First-principles data

* Bi3In8P5 (C2, monoclinic): mBJ computed E_gap 0.00 eV
* PtZr4HfS12 (C2/m, monoclinic): GLLB-SC effective mass of electrons 0.80 m_0
* InAl4LiS4Se4 (P-42m, tetragonal): PBEsol ΔH_mix relative to LiIn5S4Se4 (P-42m) and LiAl5S4Se4 (P-42m) -10.66 meV atom⁻¹
* Au2CaBa (P4/mmm, tetragonal), barium-site strontium (Sr_Ba), sublattice concentration 1/8: r²SCAN cell length a 3.809 angstrom, cell parameter along the c axis 7.479 angstrom, mean dopant-site bond length (CN = 14) 3.571 angstrom, ΔV_atom/V_atom -0.911 %
* Pb3O4 (P42/mbc), Zr substituting for Pb (6-fold site), 1 in 12: HSE06 energy of substitution -7.92 eV
* CrAgSrTe3 (P2_1/m, monoclinic): LDA+U magnetic moment per atom 0.50 μB/atom
* BiSb2GaSe6, neutral antimony vacancy defect (Vac_Sb) (5-fold site) in a sheet, cell size N_atoms = 20: PBEsol (remark: doubtful) E_vac − E_CBM 5.27 eV
* SnZrSe4 (Cmc2_1, orthorhombic), 2D slab, 1 ML: rVV10 formation enthalpy -0.70 eV per atom